DFT results

crystal; case; method; remark; result
amorphous gallium-zinc oxide (1:1 Ga:Zn); "O atom (neighbours Ga at 1.81 Å (which has 4 O), Zn at 1.87 Å (3 O), Zn at 1.93 Å (4 O); 3.08 Å from the defect) at an O vacancy (charge +2; the missing O was bonded to 3 Ga; nearest metals Ga at 1.8 Å, Ga at 2.2 Å, Ga at 2.5 Å, Zn at 2.9 Å and Zn at 3.8 Å)"; LAK with a full core hole on r2SCAN geometries; "such values missed their lab check; a learned potential made the glass; includes a lasting rearrangement of the glass"; "shift of the onset of the O K-edge absorption (relative to the same atom without the defect) -0.10 eV; shift of the centroid of the O K-edge absorption (relative to the same atom without the defect) 0.10 eV"
amorphous In-Ga-Zn-O (In:Ga:Zn = 3:2:1); "O atom (neighbours Ga at 2.08 Å (which has 4 O), In at 2.09 Å (5 O), In at 2.14 Å (5 O), In at 2.50 Å (6 O); 2.47 Å from the defect) at an O vacancy (charge +2; the missing O was bonded to 1 In, 1 Ga and 1 Zn; nearest metals Ga at 2.2 Å, In at 2.5 Å, Zn at 2.6 Å, In at 3.1 Å and Ga at 3.5 Å)"; r2SCAN with a full core hole; "such values missed their lab check; a learned potential made the glass"; "shift of the onset of the O K-edge absorption (relative to the same atom without the defect) 0.06 eV; shift of the centroid of the O K-edge absorption (relative to the same atom without the defect) -0.04 eV"
amorphous In-Ga-Zn oxide (In:Ga:Zn = 1:1:2); "O atom (of a hydroxyl; neighbours Zn at 1.97 Å (which has 4 O), Zn at 2.00 Å (4 O), Zn at 2.38 Å (4 O); H at 0.982 Å; 0.98 Å from the defect) at interstitial H (charge +1; as a hydroxyl; nearest metals Zn at 2.3 Å, Zn at 2.4 Å, Ga at 2.8 Å, Zn at 3.1 Å and Ga at 3.2 Å)"; r2SCAN with half a core hole; "such values missed their lab check; a learned potential made the glass"; "shift of the onset of the O K-edge absorption (relative to the same atom without the defect) 1.86 eV; shift of the centroid of the O K-edge absorption (relative to the same atom without the defect) 1.26 eV"
amorphous indium-gallium oxide (1:2 In:Ga); "O atom (neighbours Ga at 1.88 Å (which has 4 O), Ga at 2.01 Å (5 O), In at 2.16 Å (5 O), In at 2.45 Å (5 O); 1.63 Å from the defect) at an O vacancy (charge +2; the missing O was bonded to 2 In and 1 Ga; nearest metals In at 2.1 Å, Ga at 2.2 Å, In at 2.5 Å, In at 2.9 Å and In at 3.1 Å)"; r2SCAN with a full core hole; "such values missed their lab check; a learned potential made the glass; includes a lasting rearrangement of the glass"; "shift of the onset of the O K-edge absorption (relative to the same atom without the defect) 0.48 eV; shift of the centroid of the O K-edge absorption (relative to the same atom without the defect) -0.19 eV"
amorphous In-Ga-Zn oxide (In:Ga:Zn = 1:4:1); "O atom (neighbours Ga at 1.90 Å (which has 4 O), Zn at 1.99 Å (5 O), Ga at 2.00 Å (3 O); 2.53 Å from the defect) at an O vacancy (charge 0; the missing O was bonded to 3 Ga; nearest metals Ga at 2.2 Å, Ga at 2.3 Å, Ga at 2.3 Å, Zn at 2.8 Å and Ga at 3.1 Å)"; LAK with a full core hole on r2SCAN geometries; "such values missed their lab check; a learned potential made the glass; includes a lasting rearrangement of the glass"; "shift of the onset of the O K-edge absorption (relative to the same atom without the defect) -1.14 eV; shift of the centroid of the O K-edge absorption (relative to the same atom without the defect) -0.32 eV"
amorphous indium-zinc oxide (2:1 In:Zn); "O atom (neighbours Zn at 2.06 Å (which has 4 O), In at 2.12 Å (5 O), In at 2.16 Å (5 O), In at 2.52 Å (6 O); 1.9 Å from the defect) at an O vacancy (charge +2; the missing O was bonded to 3 In; nearest metals In at 1.9 Å, In at 2.2 Å, In at 2.5 Å, In at 3.0 Å and In at 3.2 Å)"; LAK with a full core hole on r2SCAN geometries; "such values missed their lab check; a learned potential made the glass"; "shift of the onset of the O K-edge absorption (relative to the same atom without the defect) -0.41 eV; shift of the centroid of the O K-edge absorption (relative to the same atom without the defect) -0.01 eV"
amorphous indium-gallium oxide (1:5 In:Ga); "O atom (neighbours Ga at 1.87 Å (which has 4 O), Ga at 1.93 Å (4 O), Ga at 2.01 Å (4 O); 1.69 Å from the defect) at an O vacancy (charge +2; the missing O was bonded to 3 Ga; nearest metals Ga at 1.7 Å, Ga at 2.1 Å, Ga at 2.2 Å, Ga at 2.4 Å and Ga at 3.2 Å)"; r2SCAN with a full core hole; "such values missed their lab check; a learned potential made the glass"; "shift of the onset of the O K-edge absorption (relative to the same atom without the defect) 0.15 eV; shift of the centroid of the O K-edge absorption (relative to the same atom without the defect) -0.73 eV"
amorphous gallium-zinc oxide (2:1 Ga:Zn); "O atom (of a hydroxyl; neighbours Ga at 1.89 Å (which has 5 O), Zn at 1.95 Å (4 O); H at 0.968 Å; 0.97 Å from the defect) at interstitial H (charge +1; as a hydroxyl; nearest metals Zn at 2.4 Å, Ga at 2.4 Å, Ga at 2.6 Å, Zn at 2.6 Å and Ga at 2.8 Å)"; r2SCAN with half a core hole; "such values missed their lab check; a learned potential made the glass; includes a lasting rearrangement of the glass"; "shift of the onset of the O K-edge absorption (relative to the same atom without the defect) 2.30 eV; shift of the centroid of the O K-edge absorption (relative to the same atom without the defect) 1.22 eV"
amorphous indium-gallium oxide (2:1 In:Ga); "O atom (neighbours Ga at 2.00 Å (which has 5 O), In at 2.03 Å (5 O), In at 2.22 Å (6 O); 2.71 Å from the defect) at an O vacancy (charge 0; the missing O was bonded to 2 In and 1 Ga; nearest metals In at 1.7 Å, Ga at 1.9 Å, In at 2.4 Å, In at 3.4 Å and In at 3.4 Å)"; r2SCAN with half a core hole; "such values missed their lab check; a learned potential made the glass; it may ionize in a larger cell"; "shift of the onset of the O K-edge absorption (relative to the same atom without the defect) -0.72 eV; shift of the centroid of the O K-edge absorption (relative to the same atom without the defect) -0.28 eV"
amorphous In-Ga-Zn oxide (In:Ga:Zn = 2:3:1); "O atom (neighbours Ga at 1.90 Å (which has 5 O), Ga at 1.98 Å (4 O), In at 2.11 Å (5 O), Zn at 2.20 Å (5 O); 2.47 Å from the defect) at an O vacancy (charge 0; the missing O was bonded to 2 In and 2 Ga; nearest metals Ga at 1.6 Å, In at 1.8 Å, In at 2.5 Å, Ga at 2.8 Å and Zn at 2.9 Å)"; LAK with a full core hole on r2SCAN geometries; "such values missed their lab check; a learned potential made the glass"; "shift of the onset of the O K-edge absorption (relative to the same atom without the defect) -0.50 eV; shift of the centroid of the O K-edge absorption (relative to the same atom without the defect) -0.51 eV"
amorphous In-Ga-Zn-O (In:Ga:Zn = 2:1:1); "O atom (neighbours Ga at 1.83 Å (which has 4 O), Zn at 2.04 Å (4 O), In at 2.13 Å (5 O), Zn at 2.32 Å (4 O); 2.01 Å from the defect) at an O vacancy (charge +2; the missing O was bonded to 1 In, 1 Ga and 2 Zn; nearest metals Zn at 1.9 Å, In at 2.4 Å, Zn at 2.8 Å, Ga at 2.8 Å and Ga at 3.6 Å)"; r2SCAN with a full core hole; "such values missed their lab check; a learned potential made the glass; includes a lasting rearrangement of the glass"; "shift of the onset of the O K-edge absorption (relative to the same atom without the defect) 0.59 eV; shift of the centroid of the O K-edge absorption (relative to the same atom without the defect) -0.40 eV"
amorphous indium-zinc oxide (5:1 In:Zn); "O atom (of a hydroxyl; neighbours In at 2.24 Å (which has 6 O), In at 2.37 Å (6 O), In at 2.46 Å (6 O); H at 0.971 Å; 0.97 Å from the defect) at interstitial H (charge +1; as a hydroxyl; nearest metals In at 2.7 Å, Zn at 2.7 Å, In at 2.8 Å, In at 2.9 Å and In at 3.2 Å)"; r2SCAN with half a core hole; "such values missed their lab check; a learned potential made the glass; includes a lasting rearrangement of the glass"; "shift of the onset of the O K-edge absorption (relative to the same atom without the defect) 1.76 eV; shift of the centroid of the O K-edge absorption (relative to the same atom without the defect) 1.35 eV"
amorphous gallium-zinc oxide (5:1 Ga:Zn); O atom (of those within 4 Å) whose 1s level changes most at an O vacancy (charge 0); LAK with a full core hole on r2SCAN geometries; "such values missed their lab check; a learned potential made the glass; some sites include a lasting rearrangement of the glass"; "shift of the onset of the O K-edge absorption (relative to the same atom without the defect, highest of 32 sites) 0.27 eV; scatter (1σ) of the shift of the onset of the O K-edge absorption (over 32 sites) 0.38 eV; shift of the onset of the O K-edge absorption (relative to the same atom without the defect, mean over the 3 sites where it's bonded to 2 Ga) -1.11 eV; shift of the onset of the O K-edge absorption (relative to the same atom without the defect, mean over the 14 sites where it's bonded to 2 Ga and 1 Zn) -0.38 eV; shift of the onset of the O K-edge absorption (relative to the same atom without the defect, mean over the 7 sites where it's bonded to 3 Ga) -0.32 eV; shift of the onset of the O K-edge absorption (relative to the same atom without the defect, mean over the 3 sites where it's bonded to 3 Ga and 1 Zn) -0.20 eV"
amorphous InGaZnO4 of low density (5.24 g/cm³); "O atom (neighbours Ga at 1.92 Å (which has 3 O), Zn at 1.93 Å (3 O), Zn at 1.94 Å (4 O), Zn at 2.08 Å (4 O); 2.83 Å from the defect) at an O vacancy (charge 0; the missing O was bonded to 2 Ga and 1 Zn; nearest metals Ga at 1.5 Å, Ga at 1.6 Å, Zn at 1.9 Å, Zn at 3.1 Å and Ga at 3.7 Å)"; r2SCAN with half a core hole; "such values missed their lab check; a learned potential made the glass"; "shift of the onset of the O K-edge absorption (relative to the same atom without the defect) -0.56 eV; shift of the centroid of the O K-edge absorption (relative to the same atom without the defect) -0.27 eV"
amorphous In-Ga-Zn oxide (In:Ga:Zn = 5:1:6); "O atom (neighbours Zn at 2.02 Å (which has 4 O), Ga at 2.07 Å (5 O), Zn at 2.10 Å (4 O), In at 2.21 Å (5 O); 3.83 Å from the defect) at an O vacancy (charge +2; the missing O was bonded to 4 Zn; nearest metals Zn at 2.0 Å, Zn at 2.1 Å, Zn at 2.1 Å, Zn at 2.3 Å and Ga at 3.3 Å)"; LAK with a full core hole on r2SCAN geometries; "such values missed their lab check; a learned potential made the glass"; "shift of the onset of the O K-edge absorption (relative to the same atom without the defect) -0.79 eV; shift of the centroid of the O K-edge absorption (relative to the same atom without the defect) 0.37 eV"